When an O atom (in C2H4O; bonded to C, and to Si of the surface) of reacted MeCHO (turned into C2H5O2 (with OH from the slab, on Si)) on SiO2(101) (α-cristobalite, single SiOH: 4.9 nm⁻²) (surface concentration Γ = 0.61 nm⁻²) is calculated with PBEsol ΔSCF on r2SCAN+rVV10 geometries (remark: its lab check passed, but had no case like this; other products may be lower), the O 1s binding energy (referenced to the vacuum level of the adsorbate-free surface, calibrated to one measured line) is 537.91 eV and the XPS chemical shift of O 1s from the substrate component is -0.04 eV.